Simulation summary

crystal & space group & functional & result \\
\hline
Cr4GeSe8 & F-43m & r2SCAN & Cr root mean square displacement (1D RMSD) at 0 K 0.044 Å; Ge root mean square displacement (1D RMSD) at 0 K 0.040 Å; Se root mean square displacement (1D RMSD) at 0 K 0.042 Å \\
BaB$_6$ & Pm-3m & r2SCAN & Ba root mean square displacement (1D RMSD) at 0 K 0.033 Å; B root mean square displacement (1D RMSD) at 0 K 0.052 Å \\
Ta$_{10}$Ga$_6$N & P-31m & r2SCAN & Ta root mean square displacement (1D RMSD) at 0 K 0.028 Å; Ga root mean square displacement (1D RMSD) at 0 K 0.037 Å; N root mean square displacement (1D RMSD) at 0 K 0.052 Å \\
CuInSiS$_4$ & I-4 & r2SCAN & Cu root mean square displacement (1D RMSD) at 0 K 0.054 Å; In root mean square displacement (1D RMSD) at 0 K 0.041 Å; Si root mean square displacement (1D RMSD) at 0 K 0.049 Å; S root mean square displacement (1D RMSD) at 0 K 0.053 Å \\